crystal, symmetry, functional, remark, energy of mixing from Ti2RuSi2 and V2RuSi2 in the P4/mbm structure [meV/atom]
TiVRuSi2, #26, r2SCAN, doubtful: the cell and its end members may not have kept one structure, 11.14